Calculated properties

When the (110) surface of LaPt4Hg [F-43m] is calculated with LDA, the E_surf is 1.7 J/m².

When the (001) face of Ga2InTe3 [C2/m, No. 12] is calculated with r2SCAN+rVV10, the E_surf is 0.1 J/m².